Crystal	System	Method	Remark	Result
the reaction Zr(C2H5)CpCl2* → ZrCpCl2* + C2H5* on Al-terminated D023-ZrAl3(110)	-	rev-vdW-DF2	this method puts whole depositions too far uphill; a bond is so stretched that an adsorbate may be little more than its pieces	reaction energy (each species adsorbed separately) -0.53 eV
the reaction Pt(MeCp)(CH3)3* + O* → Pt(CH3)3* + cyclo[C(CH3)(O)CHCHCHCH]* on Pt(111)	-	rev-vdW-DF2	this method missed its lab check; only an estimate, as no saddle converged	activation barrier from the separately adsorbed reactants 0.76 eV
Cl-doped cubic SrTiO3 (Pm-3m) with 2.08% of the O sites substituted (1.0×10²¹ cm⁻³)	periodically repeated neutral dopants, lattice constants fixed at the undoped r2SCAN values, no SOC	r²SCAN	not checked against measurements; forms that distort the whole host were lower	Fermi level above the conduction band edge (undoped host with as many electrons in jellium) 0.153 eV
Ga on Al's site near the interface of Al2O3 on GaN(0001)	3.1 Å into the amorphous Al2O3 from interface 2, the N face, (000-1), of GaN against Al2O3, at a site bonded to 4 O	HSE06	one site in one model; shallow levels aren't counted	stable charge across the gap of GaN 0.00 e